Computed values

r²SCAN predicts that the (010) face of magnesium zinc cadmium telluride (Mg3ZnCd2Te6) (space group Cm) (13.6 Å thick film) has an ionization potential of 5.77 eV.

PBEsol predicts that substitutional lanthanum on the hafnium site (La_Hf) in magnesium hafnium titanium oxide (MgHfTiO5) (space group C2/m) (substituted fraction x = 1/6) has an a-axis length of 10.06 angstrom, a cell parameter along the b axis of 3.873 angstrom, a lattice constant c of 10.22 angstrom, a mean distance between the dopant and its 6 nearest neighbours of 2.346 angstrom and a per-atom volume change ΔV/V0 of 1.935 %.

PBEsol predicts that substitutional indium on the aluminum site (In_Al) (10-fold site) in Ru-Cu-Al compound RuCuAl4 (space group R-3m) (substituted fraction x = 1/16) has a substitutional energy of 0.90 eV.

PBE gives a sheet of Hf2Te3Se a mean NN distance of 2.789 angstrom, a height difference Δz between the highest and lowest atoms of 3.610 angstrom, an a-axis length of 3.921 angstrom, a cell parameter along the b axis of 6.788 angstrom, a mean bond length at the Se site for 3-fold coordination of 2.680 angstrom and a mean bond length at the Te site for 3-fold coordination of 2.901 angstrom.

PBE predicts that indium gallium antimonide (InGaSb2) (space group P3m1) (remark: doubtful) has a G_VRH of 22.43 GPa, a VRH-averaged elastic modulus E of 56.58 GPa, an elastic constant C11 of 71.33 GPa, an elastic constant C12 of 26.03 GPa, an elastic constant C13 of 18.51 GPa and an elastic constant C33 of 86.98 GPa.

PBE gives the (010) face of Pd2SiGe (space group Pmc21) (18.5 Å thick film) a work function φ of 4.27 eV.

LDA gives a (0001)-cut slab of Pb-Sn compound Pb3Sn (thickness: approx. 11 Å) a work function φ of 4.17 eV.

PBEsol predicts that an isolated sheet of SnVSe3S (remark: doubtful: the cell and its end members may not have kept one structure) has a ΔE_mix vs. isostructural 2D VSnSe4 and 2D VSnS4 of -5.370 meV atom⁻¹.

PBE gives the (11-20) face of gallium aluminum antimonide (GaAlSb2) (space group R3m) (13.0 Å thick film) a theoretical smallest direct gap of 0.854 eV.

PET-OMat-S (machine-learned potential) gives NiPdGeSi (space group Pmn21) a lowest optical phonon frequency at Γ (imaginary shown as negative) of 94.42 cm⁻¹.

r²SCAN predicts that Pb3ZrSn2O9 (space group Amm2) has an a-axis length of 4.116 angstrom, a cell parameter along the b axis of 17.46 angstrom, a lattice constant c of 5.897 angstrom, a theoretical density of 8.575 g/cm^3, a mean NN distance of 2.108 angstrom and a mean bond length at the Sn site for 6-fold coordination of 2.069 angstrom.

vdW-DF-C09 predicts that a neutral missing tungsten atom (v_W) (site 2 of 2) in tungsten molybdenum silicide (W3MoSi8) (space group Cmmm) (36-atom host supercell) has a DOS near EF (about ±0.4 eV) of 0.129 states/eV per atom.

PBE+D3(BJ) gives an isolated sheet of BiSbSTe2 an effective mass of electrons of 0.10 m_0.

PBE predicts that the (001) surface of Co2P (space group Pnma) (13.1 Å film) has a DOS near EF (about ±0.2 eV) of 1.196 states/eV per atom.

PET-OMAD-S (machine-learned potential) predicts that cadmium mercury sulfide (Cd4HgS5) (space group I-4m2) has an E_f of -0.54 eV per atom.

PET-MAD-S 1.6 (machine-learned potential) predicts that the (110) face of indium antimonide (InSb) (18.8 Å thick film) has a surface energy σ of 0.47 J/m2.

r²SCAN predicts that a neutral sulfur self-interstitial (S_i) in ZrSiS (space group P4/nmm) (24-site supercell, all Δμ = 0 relative to the elemental phases) has a formation energy of 4.93 eV.

LDA predicts that a sheet of Ge4SSeTe2 (space group Pm) (2 layers) (remark: doubtful) has an ionization potential of 4.84 eV.

r²SCAN+rVV10 predicts that substitutional indium on the tin site (In_Sn) in chalcopyrite SnBeAs2 (space group I-42d) (10% In substitution) has a theoretical widest DOS gap near the Fermi level EF of 0.957 eV and a theoretical electronic gap between occupied and empty levels of 0.000 eV.

PBEsol predicts that Sn substituting for Al (next to 1 As and 3 P) in Ga3Al3P2As4 (space group P3m1) (1 in 9) has an a-axis length of 3.987 angstrom, a lattice constant c of 19.50 angstrom, a mean distance between the dopant and its 4 nearest neighbours of 2.597 angstrom and a per-atom volume change ΔV/V0 of 2.009 %.

rev-vdW-DF2 gives the (11-20) face of GeMg2Se3 (space group P-3m1) (7.9 Å thick film) an electron affinity (EA) of 3.86 eV.

PBEsol predicts that Sn2SiGeO8 (space group C2) has an effective mass of electrons of 0.46 m_0.

PBE+D3(BJ) predicts that N substituting for O in Ge2CO2 (space group I-4m2) (under -0.5% of biaxial strain in the (001) plane (on the ordered crystal's own axes), 1 in 10) has a total spin moment ms of the cell of 1 Bohr magnetons.

PBEsol predicts that the (10-10) face of 2H-SiC (space group P63mc) (d_slab = 13.3 Å, hydrogen termination) has an electron affinity (EA) of 2.48 eV.